Q: What does HSE06 give for Mg-site Fe (FeMg) in magnesium oxide (MgO) (charge -1, spin 3/2, about D2h symmetry, nucleus: Mg with 6 O at 2.00 to 2.11 Å, 4.22 Å from the atom with the most spin, mean of 4 alike)?
A: The CQ(²⁵Mg) is -5.26 MHz, the asymmetry of the EFG tensor is 0.03, the spin density integrated over the atom's Voronoi cell is 0.003 electrons, the spin-up minus spin-down s occupation in the atom's PAW sphere is 0.001 electrons and the p-orbital spin population in the atom's PAW sphere is 0.001 electrons.